ferroelectric orthorhombic HfO2, (1 0 0) surface plane, 7.8 Å thick
functional: DFT-LDA
electron affinity: 3.48 eV
lab value: HfO2 (phase not stated): electron affinity = 2.7 eV

SnGeO4, sheet
functional: DFT (PBEsol)
electron affinity: 5.53 eV